Calculated properties

Calculations on Hg2AsF6 (space group Cmmm) with DFT-r2SCAN yield a density of 5.17 g cm⁻³, a ΔE vs. competing phases of 39 meV/atom, an atomisation energy per atom of 2.88 eV atom⁻¹ and a DOS(EF) of 0.05 per eV per atom.